[ωB97M-V/SMD//B3LYP-D4 with no outer waters] aqueous [Sb(HPO4)(OH)2(H2O)]⁻, seesaw, singlet, ligand bound by 1 phosphoryl O, protonated at phosphoryl O; ligand, in any protonation state: phosphate: Wiberg bond order from Sb to the ligand's phosphoryl O = 0.55, lowest Sb–OH Wiberg bond index = 0.65, highest WBI among the Sb–OH bonds = 0.75, Wiberg index of the antimony–water bond = 0.16